DFT results

PET-OMat-S+D3(BJ) (machine-learned potential) gives Al2CS (space group I-42d) (remark: without LO-TO splitting) a highest-frequency Γ mode without LO–TO splitting of 768 cm^-1. DFT-PBEsol gives Sc6SiSe3S2 (space group C2/m) (remark: without LO-TO splitting) a highest-frequency Γ mode without LO–TO splitting of 383 cm^-1. DFT-PBEsol predicts that Ti2Ni2CuAl5 (space group P4/mbm) (remark: without LO-TO splitting) has a highest-frequency Γ mode without LO–TO splitting of 456 cm^-1. MACE-MPA-0 (machine-learned potential) gives BaPtZnIn (space group R3m) (remark: without LO-TO splitting) a highest-frequency Γ mode without LO–TO splitting of 172 cm^-1. rVV10 predicts that MgBi2Te4 (space group R-3m) (remark: without LO-TO splitting) has a highest-frequency Γ mode without LO–TO splitting of 190 cm^-1. rVV10 gives CrSeBr (space group P3m1) (remark: without LO-TO splitting) a highest-frequency Γ mode without LO–TO splitting of 281 cm^-1. MEAM (force field) predicts that FePd5 (space group Cmmm) (remark: without LO-TO splitting) has a highest-frequency Γ mode without LO–TO splitting of 198 cm^-1. MACE-MPA-0 (machine-learned potential) predicts that MgCuAs (space group P3m1) (remark: without LO-TO splitting) has a highest-frequency Γ mode without LO–TO splitting of 269 cm^-1. PET-OMat-S+D3(BJ) (machine-learned potential) gives Hg3STe2 (space group Cmc2_1) (remark: without LO-TO splitting) a highest-frequency Γ mode without LO–TO splitting of 249 cm^-1. DFT-PBEsol gives Mg4Pt5Cu (space group P4/mmm) (remark: without LO-TO splitting) a highest-frequency Γ mode without LO–TO splitting of 324 cm^-1. MACE-MPA-0 (machine-learned potential) predicts that Pt3Ni4 (space group Immm) (remark: without LO-TO splitting) has a highest-frequency Γ mode without LO–TO splitting of 218 cm^-1. DFT-PBEsol gives Sr3NiAu (space group C2/m) (remark: without LO-TO splitting) a highest-frequency Γ mode without LO–TO splitting of 291 cm^-1. MACE-MPA-0 (machine-learned potential) predicts that Y3Ag8 (space group C2/m) (remark: without LO-TO splitting) has a highest-frequency Γ mode without LO–TO splitting of 154 cm^-1. DFT-PBEsol gives Ta2Ir2AlSb (space group I-42d) (remark: without LO-TO splitting) a highest-frequency Γ mode without LO–TO splitting of 321 cm^-1. AM05 predicts that Na2AgCl3 (space group I4/mmm) (remark: without LO-TO splitting) has a highest-frequency Γ mode without LO–TO splitting of 186 cm^-1. DFT-PBEsol predicts that Hf3Mo2Pd (space group Cmmm) (remark: without LO-TO splitting) has a highest-frequency Γ mode without LO–TO splitting of 181 cm^-1. MACE-MPA-0 (machine-learned potential) predicts that AgCuTeO (space group P4/nmm) (remark: without LO-TO splitting) has a highest-frequency Γ mode without LO–TO splitting of 544 cm^-1. DFT-PBEsol predicts that Ni2Zr3Ge4 (space group C2/m) (remark: without LO-TO splitting) has a highest-frequency Γ mode without LO–TO splitting of 309 cm^-1. DFT-PBEsol predicts that RhPtCu2 (space group R3m) (remark: without LO-TO splitting) has a highest-frequency Γ mode without LO–TO splitting of 256 cm^-1. CHGNet 0.3.0 (machine-learned potential) gives RuWO5 (space group Pmma) (remark: without LO-TO splitting) a highest-frequency Γ mode without LO–TO splitting of 866 cm^-1. DFT-PBEsol predicts that ZrCu2Ga (space group Fm-3m) (remark: without LO-TO splitting) has a highest-frequency Γ mode without LO–TO splitting of 214 cm^-1. SevenNet-l3i5 (machine-learned potential) predicts that Sr2NF (space group Fd-3m) (remark: without LO-TO splitting) has a highest-frequency Γ mode without LO–TO splitting of 401 cm^-1. DFT (r2SCAN) gives Ge4C (space group C2/m) (remark: without LO-TO splitting) a highest-frequency Γ mode without LO–TO splitting of 654 cm^-1. MACE-MPA-0 (machine-learned potential) gives MgLaCuP2 (space group P3m1) (remark: without LO-TO splitting) a highest-frequency Γ mode without LO–TO splitting of 327 cm^-1. SevenNet-0 (machine-learned potential) predicts that Tl2MnSnCl6 (space group R-3) (remark: not the ground state; without LO-TO splitting) has a highest-frequency Γ mode without LO–TO splitting of 259 cm^-1. DFT-PBEsol predicts that Zn2Al7 (space group P-31m) (remark: without LO-TO splitting) has a highest-frequency Γ mode without LO–TO splitting of 298 cm^-1. SevenNet-l3i5 (machine-learned potential) gives Hf4C2AsS (space group P-6m2) (remark: without LO-TO splitting) a highest-frequency Γ mode without LO–TO splitting of 565 cm^-1. PET-OMat-S (machine-learned potential) gives TiCuGeSi (space group P4/nmm) (remark: without LO-TO splitting) a highest-frequency Γ mode without LO–TO splitting of 310 cm^-1. PET-OMat-S (machine-learned potential) predicts that Sc3Rh2 (space group P-3m1) (remark: without LO-TO splitting) has a highest-frequency Γ mode without LO–TO splitting of 224 cm^-1. DFT-PBEsol predicts that Ba2AuCu (space group Amm2) (remark: without LO-TO splitting) has a highest-frequency Γ mode without LO–TO splitting of 125 cm^-1. DFT-PBEsol gives Ag2CdSiSSe3 (space group Cm) (remark: without LO-TO splitting) a highest-frequency Γ mode without LO–TO splitting of 462 cm^-1. SevenNet-0 (machine-learned potential) gives Sr3Al2SnGe (space group Imm2) (remark: without LO-TO splitting) a highest-frequency Γ mode without LO–TO splitting of 335 cm^-1.